Simulation summary

## Pb2 S5 Sn2 Zn1 [R-3m]
DFT (PBEsol) results
average DOS within approximately ±0.2 eV of the Fermi level: 0.051 states/eV per atom

## Ga2 Mg1 Sr1 Zn1 [I-4m2], +1.5% equibiaxial strain in (110)
r2SCAN+SOC results
average DOS within approximately ±0.2 eV of the Fermi level: 0.414 states/eV per atom
strain energy per atom: 3.098 meV/atom
mean biaxial stress (tension positive): 1.487 GPa

## Ir2 Pt1 Sc4 [R-3m]
HISS results
average DOS within approximately ±0.2 eV of the Fermi level: 0.510 states/eV per atom

## WSi2C3 [Imm2], -0.75% uniaxial strain along [001]
hybrid DFT (HSE06) results
average DOS within approximately ±0.2 eV of the Fermi level: 0.225 states/eV per atom
strain energy per atom: 0.513 meV/atom
uniaxial stress (tension positive): -1.985 GPa